Compound	Symmetry	Theory	Remark	Result
orthorhombic strontium hafnate	Pnma, no. 62	r2SCAN meta-GGA	-	elastic constant C11 289 GPa; elastic constant C12 90.1 GPa; elastic constant C13 116 GPa; elastic constant C22 306 GPa; elastic constant C23 104 GPa; elastic constant C33 286 GPa
CuS₂ScSeSr	Cmcm, no. 63	r2SCAN meta-GGA	elastically unstable	elastic constant C44 -14.6 GPa; elastic constant C55 37.0 GPa; elastic constant C66 48.2 GPa
CuF₆Ir	C2/c, no. 15	r2SCAN meta-GGA	-	elastic constant C11 65.4 GPa; elastic constant C12 29.3 GPa; elastic constant C13 34.9 GPa; elastic constant C22 69.7 GPa; elastic constant C23 43.1 GPa; elastic constant C33 94.3 GPa
Tb₃Tl₅	Cmcm, no. 63	r2SCAN meta-GGA	-	elastic constant C11 95.5 GPa; elastic constant C12 54.1 GPa; elastic constant C13 43.8 GPa; elastic constant C22 94.0 GPa; elastic constant C23 36.5 GPa; elastic constant C33 99.1 GPa
CaLaFeMoO6	Pc	r²SCAN+U	-	elastic constant C11 271 GPa; elastic constant C12 150 GPa; elastic constant C13 121 GPa; elastic constant C22 263 GPa; elastic constant C23 120 GPa; elastic constant C33 294 GPa
Ca₂B₂O₅ (calcium pyroborate)	P2₁/c, no. 14	r2SCAN meta-GGA	-	elastic constant C44 46.4 GPa; elastic constant C55 32.2 GPa; elastic constant C66 35.2 GPa; elastic constant C15 -2.7 GPa; elastic constant C25 -0.3 GPa; elastic constant C35 10.5 GPa
FeRh₃V₂	Cmmm, no. 65	r2SCAN meta-GGA	-	elastic constant C44 135 GPa; elastic constant C55 139 GPa; elastic constant C66 178 GPa
Ag2PSe5	P1	r²SCAN+rVV10	-	elastic constant C24 0.1 GPa; elastic constant C25 -2.2 GPa; elastic constant C26 -6.2 GPa; elastic constant C34 0.4 GPa; elastic constant C35 -4.8 GPa; elastic constant C36 -0.9 GPa
AsSbSc₄Se₂	P2/m, no. 10	r2SCAN meta-GGA	-	elastic constant C46 18.1 GPa
Ba₃MoO₆	P2₁/c, no. 14	r2SCAN meta-GGA	-	elastic constant C44 32.7 GPa; elastic constant C55 28.6 GPa; elastic constant C66 45.8 GPa; elastic constant C15 -7.2 GPa; elastic constant C25 13.2 GPa; elastic constant C35 -10.5 GPa
Ca₈In₂Rh	C2/m, no. 12	r2SCAN meta-GGA	-	elastic constant C46 4.4 GPa
PtS₂Se₄Ta₂	C2/m, no. 12	r²SCAN+rVV10	-	elastic constant C44 16.2 GPa; elastic constant C55 18.8 GPa; elastic constant C66 10.1 GPa; elastic constant C15 2.2 GPa; elastic constant C25 4.1 GPa; elastic constant C35 24.1 GPa
Ga₂InN₃	Cc, no. 9	r2SCAN meta-GGA	-	elastic constant C44 78.9 GPa; elastic constant C55 74.4 GPa; elastic constant C66 102 GPa; elastic constant C15 38.7 GPa; elastic constant C25 -35.6 GPa; elastic constant C35 0.7 GPa
Mn(SO₄)₂ (manganese(IV) sulfate)	R3, no. 146	r²SCAN+U	-	elastic constant C11 90.8 GPa; elastic constant C12 26.4 GPa; elastic constant C13 39.6 GPa; elastic constant C33 87.7 GPa; elastic constant C44 41.1 GPa; elastic constant C14 -6.6 GPa
La2RhPdAs2O2	P-4m2	r2SCAN meta-GGA	-	elastic constant C11 176 GPa; elastic constant C12 63.0 GPa; elastic constant C13 69.6 GPa; elastic constant C33 107 GPa; elastic constant C44 38.7 GPa; elastic constant C66 43.9 GPa
Al₃Ni₄V	P4/mmm, no. 123	r2SCAN meta-GGA	-	elastic constant C11 328 GPa; elastic constant C12 68.7 GPa; elastic constant C13 149 GPa; elastic constant C33 241 GPa; elastic constant C44 121 GPa; elastic constant C66 32.8 GPa
Ge₃Nb₅	I4/mcm, no. 140	r2SCAN meta-GGA	-	elastic constant C11 366 GPa; elastic constant C12 102 GPa; elastic constant C13 123 GPa; elastic constant C33 315 GPa; elastic constant C44 115 GPa; elastic constant C66 107 GPa
Ca₄GeN₄	P2₁/c, no. 14	r2SCAN meta-GGA	-	elastic constant C44 40.9 GPa; elastic constant C55 63.4 GPa; elastic constant C66 58.7 GPa; elastic constant C15 5.4 GPa; elastic constant C25 8.4 GPa; elastic constant C35 6.1 GPa
LaNiCuZn	R3m	r2SCAN meta-GGA	-	elastic constant C11 141 GPa; elastic constant C12 67.5 GPa; elastic constant C13 53.5 GPa; elastic constant C33 114 GPa; elastic constant C44 18.0 GPa; elastic constant C14 -4.3 GPa
K₃O₈PtTl₃	R-3m, no. 166	r2SCAN meta-GGA	-	elastic constant C11 157 GPa; elastic constant C12 77.2 GPa; elastic constant C13 40.5 GPa; elastic constant C33 110 GPa; elastic constant C44 27.7 GPa; elastic constant C14 0.1 GPa
Fe₄NbRu	F-43m, no. 216	r2SCAN meta-GGA	-	elastic constant C11 310 GPa; elastic constant C12 128 GPa; elastic constant C44 98.2 GPa
Ga₂Pd₄ScZr	P-6m2, no. 187	r2SCAN meta-GGA	-	elastic constant C11 214 GPa; elastic constant C12 130 GPa; elastic constant C13 102 GPa; elastic constant C33 215 GPa; elastic constant C44 35.5 GPa
Ge₂N₂O	Cc, no. 9	r2SCAN meta-GGA	-	elastic constant C44 63.1 GPa; elastic constant C55 80.0 GPa; elastic constant C66 59.7 GPa; elastic constant C15 -34.5 GPa; elastic constant C25 -2.9 GPa; elastic constant C35 -28.8 GPa
Cu₂F₈In	C2/m, no. 12	r2SCAN meta-GGA	-	elastic constant C46 7.4 GPa